Computed values

According to r2SCAN+rVV10, the SnO(130) surface (Pmn2₁, no. 31) (O (out of SnO) termination above Sn (out of SnO) and SnO) has an outer atoms move out from slab middle (O) of -0.49 Å.

According to r2SCAN+rVV10, the UP₂S₇(113) surface (Fddd, no. 70) (half a plane of S termination above S, half a plane of S and PS) has an outer atoms move out from slab middle (S) of -0.27 Å.

At the r2SCAN+U level, the CsTiF₄(001) surface (P4/nmm, no. 129) (half a plane of Cs termination above Cs) shows an outer atoms move out from slab middle (Cs) of -0.58 Å.

According to r2SCAN+U, the NiSeO₃(110) surface (Pnma, no. 62) (half a plane of Se₂O₂ termination above O) has an outer atoms move out from slab middle (Se) of -0.01 Å and an outer atoms move out from slab middle (O) of -0.12 Å.

At the r2SCAN level, the BaZn₅(001) surface (Cmcm, no. 63) (half a plane of Zn termination above BaZn₃) shows an outer atoms move out from slab middle (Zn) of -0.29 Å.

At the r2SCAN level, the (112) surface of HfNiPtCu (I-4m2) (ending in HfNiPtCu over HfNiPtCu) shows an outer atoms move out from slab middle (Pt) of -0.01 Å, an outer atoms move out from slab middle (Cu) of 0.02 Å, an outer atoms move out from slab middle (Ni) of -0.09 Å and an outer atoms move out from slab middle (Hf) of -0.04 Å.

At the r2SCAN level, the La₂O₂Se(0001) surface (P3̄m1, no. 164) (O termination above La) shows an outer atoms move out from slab middle (O) of -0.09 Å.

According to r2SCAN, the Ruddlesden-Popper SrLa₂Al₂O₇(101) surface (half a plane of Sr termination above O) has an outer atoms move out from slab middle (Sr) of -0.19 Å.

At the r2SCAN+rVV10 level, the BaBAsS₄(101) surface (Pnma, no. 62) (S termination above 2 S) shows an outer atoms move out from slab middle (S) of 0.02 Å.

At the r2SCAN level, the NaNbN₂(101̄1) surface (R3̄m, no. 166) (half a plane of Na termination above N) shows an outer atoms move out from slab middle (Na) of 0.13 Å.

At the r2SCAN+U level, the (101) surface of RbMnF4·H2O (C2/c) (ending in H (out of FH) over Rb, F (out of FH) and O) shows an outer atoms move out from slab middle (H) of -0.05 Å.

According to r2SCAN+U, the InWO₄(111) surface (Cmmm, no. 65) (O termination above O and InW) has an outer atoms move out from slab middle (O) of -0.10 Å.

At the r2SCAN level, the (010) surface of CuCr2O6 (P-1) (ending in half a plane of Cu over O) shows an outer atoms move out from slab middle (Cu) of -0.77 Å.

According to r2SCAN, the HfPtAl(101̄0) surface (P6̄2c, no. 190) (Hf termination above Hf and 2 Pt) has an outer atoms move out from slab middle (Hf) of -0.27 Å.

At the r2SCAN level, the Ho₂AlSi₂(011) surface (Immm, no. 71) (HoSi termination above Al) shows an outer atoms move out from slab middle (Si) of 0.03 Å and an outer atoms move out from slab middle (Ho) of 0.01 Å.

At the r2SCAN+rVV10 level, the AsO₂(101) surface (Pnma, no. 62) (As termination above 2 O) shows an outer atoms move out from slab middle (As) of -1.02 Å.

At the r2SCAN level, the Bi₆WO₁₂(101̄0) surface (R3̄, no. 148) (Bi termination above BiO (out of BiO₂), half a plane of O, O (out of BiO₂) and BiO₂) shows an outer atoms move out from slab middle (Bi) of -0.15 Å.

At the r2SCAN level, the (010) surface of Cu3AsS4 (Pmn21) (ending in CuAsS2 over Cu2S2) shows an outer atoms move out from slab middle (As) of 0.25 Å and an outer atoms move out from slab middle (Cu) of -0.56 Å.

According to r2SCAN, the BaCuTeF(102) surface (P4/nmm, no. 129) (CuF termination above BaTe) has an outer atoms move out from slab middle (F) of -0.14 Å and an outer atoms move out from slab middle (Cu) of -0.74 Å.

According to r2SCAN+rVV10, the CdS(112̄0) surface (P6₃mc, no. 186) (CdS termination above CdS) has an outer atoms move out from slab middle (Cd) of -0.46 Å and an outer atoms move out from slab middle (S) of 0.16 Å.

At the r2SCAN+rVV10 level, the alpha-GeSe(001) surface (Ge termination above Se) shows an outer atoms move out from slab middle (Ge) of -0.56 Å.

At the r2SCAN level, a (010) slab of lisiguangite (BiCuPtS₃) (BiCuPtS₃ termination above BiCuPtS₃) shows an outer atoms move out from slab middle (Cu) of -0.40 Å, an outer atoms move out from slab middle (Bi) of -0.24 Å and an outer atoms move out from slab middle (Pt) of -0.23 Å.

At the r2SCAN level, the YMoB₄(100) surface (Pbam, no. 55) (B (out of YMoB) termination above B, YMo (out of YMoB), B, B, B, B, YMoB, B, B, YMoB and B) shows an outer atoms move out from slab middle (B) of -0.29 Å.

At the r2SCAN level, the MgBe₂S₃(010) surface (Cc, no. 9) (MgBeS termination above S) shows an outer atoms move out from slab middle (Mg) of -0.26 Å, an outer atoms move out from slab middle (Be) of -0.44 Å and an outer atoms move out from slab middle (S) of 0.05 Å.